Simulation summary

## Hf5Mn4Cu (P4/mmm, no. 123)
DFT-r2SCAN results
magnetic moment per atom: 0.00 Bohr magnetons per atom